First-principles data

Calculations on the 12 O atoms (those within 4 Å of the defect) at an O vacancy holding one H (charge -1; as H on metal; the missing O was bonded to 2 In, 1 Ga and 1 Zn; nearest metals Ga at 2.1 Å, In at 2.2 Å, Zn at 2.2 Å, In at 2.4 Å and Zn at 3.2 Å) in amorphous indium gallium zinc oxide with an atomic ratio of In:Ga:Zn = 1:3:2 with r²SCAN (remark: not checked against measurements; a learned potential made the glass; it may ionize in a larger cell; metals trap two of the electrons, and in HSE06 such forms are almost never as stable as charge +1; without the cell's charged background, about 0.2 eV higher per unit of positive charge) yield a site-averaged initial-state O 1s CLBE shift relative to the same sites without the defect of -0.15 eV.
Calculations on the 12 O atoms (those within 4 Å of the defect) at an O vacancy (charge 0; the missing O was bonded to 3 Ga; nearest metals Ga at 1.4 Å, Ga at 2.2 Å, Ga at 2.8 Å, Zn at 3.3 Å and Ga at 3.3 Å) in amorphous gallium-zinc oxide (2:1 Ga:Zn) with r²SCAN (remark: not checked against measurements; a learned potential made the glass) yield a site-averaged initial-state O 1s CLBE shift relative to the same sites without the defect of 0.05 eV.
Calculations on the 12 O atoms (those within 4 Å of the defect) at interstitial H (charge -1; as H on metal; nearest metals Ga at 1.6 Å, Ga at 1.9 Å, Ga at 2.9 Å, Ga at 3.0 Å and Ga at 3.4 Å) in a-Ga2O3 with r²SCAN (remark: not checked against measurements; a learned potential made the glass; usually not the lowest form at this charge; includes a lasting rearrangement of the glass; without the cell's charged background, about 0.2 eV higher per unit of positive charge) yield a site-averaged initial-state O 1s CLBE shift relative to the same sites without the defect of -0.19 eV.
Calculations on the 12 O atoms (those within 4 Å of the defect) at interstitial H (charge -1; as H on metal; nearest metals Zn at 1.6 Å, Zn at 2.2 Å, Zn at 2.7 Å, In at 2.8 Å and Zn at 3.0 Å) in amorphous indium-zinc oxide (2:1 In:Zn) with r²SCAN (remark: not checked against measurements; a learned potential made the glass; usually not the lowest form at this charge; includes a lasting rearrangement of the glass; without the cell's charged background, about 0.2 eV higher per unit of positive charge) yield a site-averaged initial-state O 1s CLBE shift relative to the same sites without the defect of -0.05 eV.